Calculated properties

| compound | system | theory | remark | per-cell infrared absorption intensity for light polarized normal to the surface [km/mol] |
|---|---|---|---|---|
| alpha-cristobalite SiO2 (101) surface carrying 4.9 × 10¹⁴ single silanols/cm² | band of the antisymmetric N-C stretch of CH3 bonded to N (mixed with the rock of CH3 bonded to N; one mode per cell) at the reacting site after the step O-Hf(C5H5)(NMe2)2* → O-HfH(C5H5)(NMe2)* + MeN=CH2 (earlier: HfCp(NMe2)3 binds at O-H and loses NMe2 as HNMe2), 1.6 nm² per periodic cell | rev-vdW-DF2 | not checked against measurements; the product may have lower forms | 22 |